Computed values

Q: What does DFT (r2SCAN) give for HfAuB in Cmcm?
A: The calculated band-gap energy (incl. SOC) is 0.00 eV.

Q: What does DFT (r2SCAN) give for SrPtGeO6 in P-31c?
A: The Pugh's ratio B/G is 2.31, the compressional wave velocity is 5.32 km/s, the transverse sound velocity is 2.79 km/s, the mean sound speed is 3.12 km/s, the Debye temperature θD is 390 K and the minimum phonon thermal conductivity is 1.1 W m-1 K-1.

Q: What does r2SCAN+U give for Ba2CoRuO6 in C2/m?
A: The bulk elastic modulus is 123 GPa.

Q: What does DFT (r2SCAN) give for Cu3O2F2 in P2_1/c?
A: The magnetic moment per atom is 0.0 μB per atom.

Task: estimate the r2SCAN+rVV10 result for C16H12N4O2S in P-1.
Answer: sulfur electric field gradient (Vzz) 20.1 ×10²¹ V/m², asymmetry parameter η of the S EFG tensor 0.03, absolute value of eQV_zz/h at the sulfur nucleus 33.8 MHz and max. NQR freq. (S) 16.9 MHz

Q: What does DFT (r2SCAN) give for Sc3S4 in Cmmm?
A: The bulk elastic modulus is 78 GPa.

Task: estimate the DFT (r2SCAN) result for Hf4VSn3 in I4/mcm.
Answer: maximum sphere-projected spin moment 1.92 μ_B

Q: What does DFT (r2SCAN) give for Sc6InP2S3 in C2/m?
A: The density of states at the Fermi level is 0.34 per eV per atom.